Task: estimate the r2SCAN result for hexagonal Co2Mo in P63/mmc (remark: without LO-TO splitting).
Answer: maximum zone-center phonon frequency (no LO-TO splitting) 411 cm⁻¹

Q: What does PET-OMAD-S (machine-learned potential) give for a neutral Ga vacancy (next to 1 N) in Ga3N2P in P3m1 (24-atom cell, from the pure elements)?
A: The ΔEf is 1.46 eV.

Task: estimate the HSE06 result for an Ag-for-Pt substitution (Ag_Pt) in tetragonal PtLa4 in I4/m (substituted fraction x = 1/5).
Answer: near-Fermi-level density of states (DOS, window half-width ≈ 0.4 eV) 1.060 states/eV per atom

Q: What does r2SCAN give for an orthorhombic Cu7Ag2(110) slab in Immm (film 6.3 angstroms in thickness) (remark: doubtful)?
A: The near-Fermi-level density of states (DOS, window half-width ≈ 0.2 eV) is 0.300 states/eV per atom.